vdW-DF3-opt1 predicts that La2PtCu3Al4 intermetallic [P-4m2, #115] has a density of electronic states g(E) within roughly 0.4 eV on either side of the Fermi level of 0.652 states/eV per atom.
vdW-DF3-opt2 gives tantalum tungsten molybdenum carbide (Ta2WMoC4) [P3m1, #156] a density of electronic states g(E) within roughly 0.4 eV on either side of the Fermi level of 0.493 states/eV per atom.
r²SCAN gives ZrV9Mo2Si4 [P1] (close pair) (remark: doubtful: the cells may differ in a second way, such as a distortion that only some of them made, so their differences needn't come from the stated change) a binding energy Eb of the defect pair (negative for attraction) of -0.490 eV.
GGA-PBEsol gives a hafnium-on-titanium substitution in TiVAl2 intermetallic [P4/mmm, #123] (substituted fraction x = 1/9) a substitution energy of 0.3 eV.
MACE-MPA-0 (machine-learned potential) predicts that W substituting for In in InN [F-43m] (1 in 27) has a substitution energy of 0.1 eV.
r2SCAN+SOC gives a neutral missing sulfur atom (site 7 of 8) in hafnium tantalum tin sulfide (Hf2TaSnS8) [P3m1, #156] (supercell size: 48 atoms) a density of electronic states g(E) within roughly 0.4 eV on either side of the Fermi level of 0.277 states/eV per atom.
GGA-PBEsol predicts that the (110) surface plane of NbMnCoGa intermetallic [F-43m, #216] (d_slab = 6.2 Å) has a surface energy of 2.3 J/m^2.
r²SCAN predicts that a neutral missing calcium atom (next to 2 Ag, 6 Ca and 6 Pd) in Ca6Pd5Ag intermetallic [Cmmm, #65] (36-atom supercell, referenced to the pure elements) has a formation energy of 1.6 eV.